Calculations on B19 Mg$_{0.5}$Cd$_{0.5}$ with PBEsol yield an elastic-constant Debye temperature T$_D$ of 243.3 K.

Calculations on HfSiC2 [P-4m2] (+2% biaxial strain in the (001) plane) with PBEsol yield an elastic-constant Debye temperature T$_D$ of 356.9 K.

With PBEsol, we obtain for ordered Ga$_{0.5}$Al$_{0.5}$P [P$\bar{4}$m2, No. 115] an elastic-constant Debye temperature T$_D$ of 471.7 K.

With PBEsol, we obtain for TiCuAl$_2$ [P4/mmm, No. 123] an elastic-constant Debye temperature T$_D$ of 559.2 K.

With PBEsol, we obtain for RhCuAl$_2$ [P4/mmm, No. 123] an elastic-constant Debye temperature T$_D$ of 455.6 K.

With LDA, we obtain for TiSi$_2$C$_3$ [I$\bar{4}$m2, No. 119] an elastic-constant Debye temperature T$_D$ of 729.1 K.

Calculations on Ti2CuAl [P3m1] with PBEsol yield an elastic-constant Debye temperature T$_D$ of 433.1 K.

With PBEsol, we obtain for ordered Ge$_{0.75}$Sn$_{0.25}$ [P$\bar{4}$m2, No. 115] an elastic-constant Debye temperature T$_D$ of 288.3 K.